Computed values

Within CCSD(T)//ωB97X-D3(BJ), the gas-phase dissociative ionization e⁻ + SiF2(NHtBu) → SiF(NHtBu)⁺ + F + 2 e⁻ (remark: not checked against measurements) is found to have an Eth (thermochemical, 0 K) of 13.26 eV.

a free-standing (110) slab of tetragonal (P42/nmc) ZrO2 with 6 cation layers (planes indexed using lattice constants 3.6, 3.6, 5.2 Å, after adsorption of 2 H2O on each face of the 26 Å² cell) was studied in one-shot HSE06 on r2SCAN+rVV10 orbitals and geometries (remark: the same calculation in r2SCAN+rVV10 missed its lab check; the bare film is only metastable), where its mean H2O uptake energy per molecule, relative to the adsorbate-free film (negative if downhill) equals -1.566 eV.